When Si5Sn (P3m1) is calculated with PET-OMAD-S (machine-learned potential), the elastic constant C44 is 32.63 GPa, the Poisson's ratio (Hill average) is 0.283, the Vickers hardness (empirical estimate) is 5.766 GPa, the longitudinal speed of sound in a polycrystal is 6.247 km/s, the transverse speed of sound in a polycrystal is 3.434 km/s and the elastic Debye temperature is 405.8 K.
When tetragonal BeHg3Te4 (I-42m, tetragonal) is calculated with GGA-PBEsol, the elastic constant C44 is 25.14 GPa, the Poisson's ratio (Hill average) is 0.325, the longitudinal speed of sound in a polycrystal is 3.048 km/s, the transverse speed of sound in a polycrystal is 1.552 km/s and the elastic Debye temperature is 165.1 K.
When La3CuAl3Si2 (P-62m) is calculated with PET-OMat-S (machine-learned potential), the elastic constant C44 is 62.31 GPa, the Poisson's ratio (Hill average) is 0.273, the longitudinal speed of sound in a polycrystal is 4.884 km/s, the transverse speed of sound in a polycrystal is 2.730 km/s and the elastic Debye temperature is 322.8 K.
We ran SevenNet-l3i5 (machine-learned potential) on BaSrInRh3O8 (R3m) and found that its elastic constant C44 is 4.55 GPa, its highest zone-centre vibration of the computed cell is 545.7 cm⁻¹ and its Poisson's ratio (Hill average) is 0.423.